DFT results

am-InGaZnO4, H atom (neighbours Ga at 1.62 Å (which has 3 O), In at 2.21 Å (5 O); nearest O at 2.58 and 2.96 Å) at an O vacancy holding two H (charge +2; as one H on metal and a hydroxyl; the missing O was bonded to 2 In and 1 Ga; nearest metals Ga at 1.8 Å, In at 2.1 Å, In at 3.0 Å, Ga at 3.7 Å and Ga at 3.7 Å) by r2SCAN meta-GGA (remark: such values missed their lab check, which had only other elements; a learned potential made the glass) => electric quadrupole coupling constant C_Q of the ²H nucleus 0.059 MHz, EFG tensor asymmetry 0.35